DFT results

Q: What does r2SCAN+rVV10 give for K$_3$La$_2$TbSe$_6$ [C2/m]?
A: The m$_e$* is 0.62 m₀.

Q: What does r2SCAN+rVV10 give for BiAlSeCl4 [I-4]?
A: The m$_e$* is 2.50 m₀.

Task: estimate the DFT (r2SCAN) result for HgK<sub>2</sub>GeO<sub>4</sub> [I-4].
Answer: m$_e$* 0.46 m₀

Q: What does r2SCAN+rVV10 give for K$_2$PbBeBr$_6$ [R3]?
A: The m$_e$* is 0.97 m₀.

Task: estimate the r2SCAN+rVV10 result for RbAgRuCl$_6$ [C2].
Answer: m$_e$* 3.90 m₀

Task: estimate the DFT (r2SCAN) result for Na$_2$Li$_2$ZnTeO$_6$ [C2].
Answer: m$_e$* 0.47 m₀

Task: estimate the r2SCAN+U result for RaFe$_2$AmO$_5$ [P4/nmm].
Answer: m$_e$* 0.67 m₀

Task: estimate the r2SCAN+rVV10 result for CsNaMg2Bi2 [P4mm].
Answer: m$_e$* 0.11 m₀

Q: What does r2SCAN+U give for MnSb$_4$O$_6$Cl$_2$ [P2$_1$2$_1$2$_1$]?
A: The m$_e$* is 1.30 m₀.

Q: What does DFT (r2SCAN) give for LiRaYS$_3$ [Cmcm]?
A: The m$_e$* is 0.50 m₀.

Q: What does r2SCAN+rVV10 give for CdSb$_2$F$_8$ [C2/m]?
A: The m$_e$* is 1.20 m₀.

Task: estimate the DFT (r2SCAN) result for BaSeO3 [Pnma].
Answer: m$_e$* 2.90 m₀